Simulation summary

DFT (r2SCAN) gives Pb2Sn2Se2STe (Cm, no. 8) (+2% biaxial strain in the (001) plane) a volume per atom of 30 Å3/atom.
DFT (r2SCAN) predicts that Mg3Ir2Ag (P4/mmm, no. 123) has a phonon-limited basal-plane resistivity at 300 K of 6.197 micro-ohm cm, a phonon-limited resistivity along the c axis at 300 K of 6.357 micro-ohm cm, an electron-phonon coupling strength λ of 0.176 and an electron mean free path at 300 K of 23.02 nm.
DFT (r2SCAN) predicts that LiAg2In3O6 (C2/m, no. 12) has an average nearest-neighbor distance at the 6-coordinate In site of 2.187 Å.
DFT (PBEsol) predicts that Sc2GaAlN4 (P3m1, no. 156) has a heat of formation of -1.4 eV atom⁻¹.
DFT (PBEsol) predicts that K2ScInCl6 (R-3) has a computed VBM–CBM gap of 2.7 eV.
DFT (r2SCAN) gives TaNbInC (P-6m2) a lattice parameter a of 3.168 Å, a length of lattice vector c of 14.44 Å, a volumetric mass density of 10.61 g/cm3 and an average nearest-neighbour interatomic distance of 2.393 Å.
DFT (PBEsol) gives Ta2Ti2C3 (R3m, no. 160) a heat of formation of -0.7 eV atom⁻¹.
r²SCAN50 predicts that Li2MgSiSe4 (I-4, no. 82) has a volume per atom of 23 Å3/atom.